When Al2 Cu1 Ti3 (No. 123) is calculated with optPBE-vdW, the formation energy is -0.3 eV per atom.

We ran rVV10 on CaAgTeI (R-3m) and found that its volume is 33 Å³ per atom.

When Ge2 Si1 Ta3 Ti3 (No. 189) is calculated with DFT-HSE06, the volume is 16 Å³ per atom.

We ran DFT-HSE06 on Co1 Pt3 Si8 (No. 221) and found that its bulk modulus is 180 GPa.

We ran DFT-PBEsol on Cd1 Mg1 O4 Zn2 (No. 65) ([010], [001] shear strain component = +1.5%) and found that its mean distance to the nearest neighbour is 2.129 Å, its shortest distance from Mg to its first shell of neighbours is 2.092 Å and its longest distance from Mg to its first shell of neighbours is 2.093 Å.

When 1T-HfSe2 ((0001) biaxial strain, ε = +1.5%) is calculated with PET-OMat-S+D3(BJ) (machine-learned potential), the energy relative to the unstrained cell is 4.815 meV/atom and the mean in-plane stress, positive in tension is 2.046 GPa.

When Hg2 Mg1 S6 Zn3 (No. 8) is calculated with DFT-PBEsol, the bulk modulus is 68 GPa.

We ran PET-MAD-S 1.6+D3(BJ) (machine-learned potential) on Au2 Ga1 In1 O4 (No. 58) and found that its lowest optical phonon at the zone centre (negative if imaginary) is 35.02 cm⁻¹, its mean lattice thermal conductivity at 300 K is 14.20 W/(m K) and its mean lattice thermal conductivity at 300 K with a single isotope of each element is 14.22 W/(m K).

When Ca4BiSe2I (I4/mmm) (on the lattice of Ca4BiTe2I) is calculated with TPSSh, the theoretical band gap is 1.9 eV.

We ran SevenNet-0 (machine-learned potential) on V5Pt (Cmmm) (remark: without LO-TO splitting) and found that its highest zone-center phonon frequency is 244 cm⁻¹.

We ran DFT-PBEsol on Ag1 Sc1 Te2 (No. 113) and found that its volume is 25 Å³ per atom.

When SrHe2TiF6 (Fm-3m) (on the lattice of CaHe2TiF6) is calculated with r2SCAN0, the theoretical smallest direct gap is 8.701 eV.

When Au4 Cu1 In1 (No. 12) is calculated with DFT-r2SCAN, the volume is 17 Å³ per atom.

We ran HSE03 on Ca1 N3 Ti2 (No. 71) and found that its density of states within about 0.2 eV of the Fermi level is 0.328 states/eV per atom.

We ran PBEsol+DMFT on 2H delafossite CuAlO2 ((10-10) biaxial strain, ε = -0.8%) and found that its largest lasting moment of a d shell in the paramagnet is 0.003 μB and its largest instantaneous moment of a d shell is 0.370 μB.

We ran DFT-HSE06 on inverse perovskite Er3InN (remark: without LO-TO splitting) and found that its highest zone-center phonon frequency is 406 cm⁻¹.

We ran PET-OMAD-S (machine-learned potential) on Ta1 Ti2 W3 (No. 65) and found that its lowest optical phonon at the zone centre (negative if imaginary) is 78.74 cm⁻¹.

When Cl3 F3 Ga1 Tl1 (No. 1) is calculated with DFT-r2SCAN, the mean distance from Cl to its nearest neighbour is 2.429 Å.

We ran DFT-PBEsol on Cu2 Ge1 Sb2 Si1 Zr2 (No. 115) and found that its volume is 18 Å³ per atom.

When ordered TaSi0.5Ge1.5 (No. 8) is calculated with DFT-PBEsol, the density of states within about 0.2 eV of the Fermi level is 0.272 states/eV per atom, the shear modulus (Hill average) is 137.8 GPa, the Young's modulus (Hill average) is 325.4 GPa, the Drude plasma energy (mean over directions) is 5.572 eV, the resistivity times mean free path, ρλ (mean over directions) is 13.58 10⁻¹⁶ Ω m² and the Poisson's ratio (Hill average) is 0.181.

We ran DFT-r2SCAN on Hf2 Rh1 Zn1 (No. 225) and found that its formation energy is -0.5 eV per atom.

When B20 RuGe (No. 198) ((111) biaxial strain, ε = +0.75%) is calculated with DFT-PBEsol, the lowest optical phonon at the zone centre (negative if imaginary) is 117.3 cm⁻¹, the mean lattice thermal conductivity at 300 K is 7.670 W/(m K), the lattice thermal conductivity across the c axis at 300 K is 7.550 W/(m K), the lattice thermal conductivity along the c axis at 300 K is 7.911 W/(m K) and the mean lattice thermal conductivity at 300 K with a single isotope of each element is 7.927 W/(m K).

When KBiHf2O6 (P4mm) is calculated with DFT-HSE06, the theoretical band gap is 4.6 eV.

When B1 K3 O3 (No. 176) (lattice fixed to that of Tl3BO3) is calculated with DFT-PBEsol (remark: without LO-TO splitting), the highest zone-center phonon frequency is 1274 cm⁻¹.

We ran DFT-HSE06 on HfRhNiCu (Pmmm) (+1.6% biaxial strain in the (001) plane, other dimensions held) and found that its lowest optical phonon at the zone centre (negative if imaginary) is 119.5 cm⁻¹.

When ordered W0.5Mo0.5Al (No. 65) is calculated with PET-OMAD-S (machine-learned potential) (remark: without LO-TO splitting), the highest zone-center phonon frequency is 375 cm⁻¹.

We ran DFT-PBEsol on Ca1 In2 Ni3 (No. 191) and found that its lowest optical phonon at the zone centre (negative if imaginary) is -83.93 cm⁻¹.

When Zr2PtS4Se2 (P3m1) is calculated with r2SCAN+D3(BJ), the volume is 22 Å³ per atom.

When Au3PSe4 (I-42m) is calculated with DFT-PBEsol, the formation energy is 0.1 eV per atom.

We ran DFT-PBEsol on Cd4 Mg1 S2 Se3 (No. 44) ((001) biaxial strain, ε = -3%) and found that its theoretical band gap is 0.9 eV.

When Ge2 Pb1 Sn1 Te6 (No. 149) ((0001) biaxial strain, ε_∥ = +1%, ε_⊥ = 0) is calculated with mBEEF, the density of states within about 0.2 eV of the Fermi level is 0.261 states/eV per atom.

When C2 Mo1 Si1 Ta2 (No. 107) is calculated with DFT-r2SCAN, the resistivity times mean free path, ρλ (along c) is 69.47 10⁻¹⁶ Ω m².